Na2Sr3PaS6 (C2/m)
functional: r²SCAN+rVV10
formation enthalpy: -2.10 eV/atom

SnNiY (P-62m, No. 189)
functional: DFT-r2SCAN
unscreened Drude plasma frequency ħω_p: 2.87 eV
smallest principal Drude plasma energy ħω_p: 2.38 eV
lowest volume plasmon energy E$_{p}$: 14.38 eV
localised surface plasmon Q factor (−ε$_{1}$/ε$_{2}$) for 633 nm light: 0.09
solar absorptance at zero transmittance: 46 %
daylight transmittance of a 10 nm film: 28 %

Al$_{3}$Cu$_{2}$ (P-3m1, No. 164)
functional: DFT-r2SCAN
remark: metallic, and in good metals electrons carry most of the heat
electronic thermal conductivity LσT at room temperature (Wiedemann–Franz): 110 W m-1 K-1
bulk/shear modulus ratio: 1.81
compressional wave velocity: 6.57 km/s
shear sound velocity: 3.71 km/s
Debye-averaged speed of sound: 4.12 km/s
θ$_{D}$: 503 K
minimum lattice thermal conductivity κ$_{min}$: 1.3 W m-1 K-1

Cs2PbO3 (Cmcm)
functional: DFT-r2SCAN
m$_{e}$*[001]: 0.41 m0
electron effective mass along the a axis: 0.62 m0
electron effective mass along [010]: 0.69 m0

ZnPt$_{4}$Ba$_{2}$As$_{3}$ (P-4m2, No. 115)
functional: DFT-r2SCAN
As 4s PDOS per atom integrated over occupied states: 1.7
arsenic 4s band centre (filled states only, Fermi level at zero): -11.60 eV
As 4p PDOS per atom integrated over occupied states: 3.8
arsenic 4p band centre (filled states only, Fermi level at zero): -4.08 eV

C$_{3}$H$_{4}$F$_{3}$NO (P2$_{1}$/c, No. 14)
functional: DFT-HSE06
calculated band gap E$_{g}$: 6.74 eV

Se2IBr (C2/c)
functional: r²SCAN+rVV10
EFG V$_{zz}$ (Br): 82.6 ×10²¹ V/m²
quadrupole asymmetry parameter for bromine: 0.00
Br quadrupolar coupling magnitude: 617 MHz
frequency of the uppermost Br NQR line: 308 MHz

InRhZr$_{2}$ (P4/mmm, No. 123)
functional: DFT-r2SCAN
ρλ product along the least favorable axis: 16.1 ×10⁻¹⁶ Ω m²

RuSc$_{2}$ (I4/mmm, No. 139)
functional: DFT-r2SCAN
formation enthalpy: -0.51 eV/atom

Sn$_{4}$Zn$_{3}$ScBa$_{2}$ (P-4m2, No. 115)
functional: DFT-r2SCAN
average QTAIM charge of Ba: 1.24 e
average QTAIM charge of Sc: 1.43 e
average QTAIM charge of Zn: -0.13 e
average QTAIM charge of Sn: -0.88 e

SnMg$_{7}$ (P-6m2, No. 187)
functional: DFT-r2SCAN
shortest Mg–Mg distance: 3.14 Å
NN Mg–Sn separation: 3.17 Å

Sn$_{2}$Co$_{2}$Sc$_{2}$C (C2/m, No. 12)
functional: DFT-r2SCAN
volume scaling exponent of the magnetic moment: 4.98
inverse volume compressibility: 96.9 GPa

Sn$_{2}$InPt$_{2}$RhY$_{3}$ (Amm2, No. 38)
functional: DFT-r2SCAN
Re ε$_{r}$ at 633 nm wavelength: 10
imaginary relative permittivity (2nk) at 633 nm: 17

NiCu5Al2 (Pbam)
functional: DFT-r2SCAN
interband part of Im ε(ω) at a photon energy of 0.5 eV: 69
interband part of Im ε(ω) at a photon energy of 0.75 eV: 29
interband part of Im ε(ω) at a photon energy of 1 eV: 14
interband part of Im ε(ω) at a photon energy of 1.25 eV: 10
interband part of Im ε(ω) at a photon energy of 1.5 eV: 9.8
interband part of Im ε(ω) at a photon energy of 2 eV: 9.5

C$_{11}$H$_{16}$BNO$_{4}$ (P2$_{1}$, No. 4)
functional: r²SCAN + spin-orbit coupling
valence-band spin-splitting energy: 0.00 meV
SOC-induced conduction-band spin splitting: 0.00 meV

BiNaK$_{2}$Br$_{6}$ (P2$_{1}$/c, No. 14)
functional: r²SCAN+rVV10
EFG V$_{zz}$ (K): -0.73 ×10²¹ V/m²
quadrupole asymmetry parameter for potassium: 0.56
K quadrupolar coupling magnitude: 1.06 MHz
frequency of the uppermost K NQR line: 0.559 MHz
EFG V$_{zz}$ (Na): 0.194 ×10²¹ V/m²
quadrupole asymmetry parameter for sodium: 0.66